Simulation summary

DFT-HSE06 predicts that Ni4BaO8 (R-3m, rhombohedral) has a magnitude of the largest Ni magnetic moment within atomic spheres of 1.70 Bohr magnetons. r²SCAN+rVV10 predicts that AgSr2Sb (Amm2, orthorhombic) has an absorption cross section per unit volume of a small sphere in water from 400 to 700 nm of 14 μm²/μm³ and an absorption cross section per unit volume of a small sphere in water from 700 to 1350 nm of 4.4 μm²/μm³. DFT-r2SCAN predicts that Zn3Au4 (R-3, rhombohedral) has a density of states at the Fermi level of 0.24 per eV per atom. r²SCAN+U predicts that Ti2LiO4 (C2/m, monoclinic) has a titanium 3d occupation number per atom of 2.1, a VBM-referenced center of mass of the occupied Ti 3d partial DOS of -4.85 eV, an oxygen 2p occupation number per atom of 5.0 and a VBM-referenced center of mass of the occupied O 2p partial DOS of -5.13 eV. DFT-r2SCAN predicts that Ga2Rh2Ge (P-3m1, trigonal) has a volume per atom of 15.5 Å³/atom. r²SCAN+rVV10 predicts that PuMgNa2Cl8 (P2/m, monoclinic) has a Pu atomic magnetic moment μ(Pu) of 3.87 Bohr magnetons. DFT-r2SCAN predicts that AlSc6Te2 (P-62m, hexagonal) has a volume per atom of 22.9 Å³/atom. r²SCAN+rVV10 shifted to the HSE06 gap gives C4H6Cl2N2OV (P-1, triclinic) a photon energy hν at the 1 per micron onset of direct absorption of 4.13 eV, a calculated energy difference ΔE (absorption onset minus band gap) of 0.03 eV, a photon energy hν at the 10 per micron onset of direct absorption of 5.80 eV, a direct-transition absorption coefficient α(589 nm) of 0.00 per μm and an ideal solar conversion efficiency of a 0.5 micron thick PV cell without phonon-assisted absorption of 0.0 %. r²SCAN+U predicts that KCeP4O12 (P21) has a mean Bader charge on potassium atoms of 0.90 e, a mean Bader charge on cerium atoms of 2.37 e, a mean Bader charge on phosphorus atoms of 3.88 e and a mean Bader charge on oxygen atoms of -1.57 e. DFT-r2SCAN gives CuRh5La8 (I-4, tetragonal) a distance between the nearest lanthanum and rhodium atoms of 2.80 Å and a distance between the nearest lanthanum and copper atoms of 2.94 Å. DFT-HSE06 gives ULiBr2Cl4 (C2, monoclinic) a calculated minimum direct band gap of 2.94 eV. DFT-r2SCAN predicts that Al8Mo2W (C2/m, monoclinic) has a tungsten 5d occupation number per atom of 5.5, a tungsten 5d band centre (filled states only, Fermi level at zero) of -2.60 eV, a molybdenum 4d occupation number per atom of 5.8, a molybdenum 4d band centre (filled states only, Fermi level at zero) of -2.05 eV, an aluminum 3p occupation number per atom of 2.1 and an aluminum 3p band centre (filled states only, Fermi level at zero) of -4.05 eV. r²SCAN+U gives FeCuLa2O6 (R-3, rhombohedral) a calculated minimum direct band gap of 0.91 eV. DFT-r2SCAN gives Ga2IrCo (Fm-3m, cubic) (remark: metallic, and in good metals electrons carry most of the heat) a B/G of 2.98, a longitudinal sound velocity of 4.82 km s⁻¹, a vt of 2.32 km s⁻¹, an average sound speed v_avg of 2.61 km s⁻¹, a ΘD of 330 K and a minimum phonon thermal conductivity of 0.95 W/m-K. r²SCAN+rVV10 gives C10H24Cl3CuN (P-1, triclinic) an EFG Vzz (N) of -1.70 ×10²¹ V/m², an electric field gradient asymmetry η at the nitrogen nucleus of 0.33, an unsigned quadrupole coupling constant (QCC) of N of 0.838 MHz, a highest NQR transition frequency for N of 0.698 MHz, an EFG Vzz (Cu) of -7.88 ×10²¹ V/m² and an electric field gradient asymmetry η at the copper nucleus of 0.09. DFT-r2SCAN gives Sn2CuRhLa (P4/nmm, tetragonal) a La 5d PDOS at EF (states/eV/La atom) of 0.68, a La 4f PDOS at EF (states/eV/La atom) of 0.10, a Rh 4d PDOS at EF (states/eV/Rh atom) of 0.49, a Cu 3d PDOS at EF (states/eV/Cu atom) of 0.094, a Sn 5s PDOS at EF (states/eV/Sn atom) of 0.039 and a Sn 5p PDOS at EF (states/eV/Sn atom) of 0.40.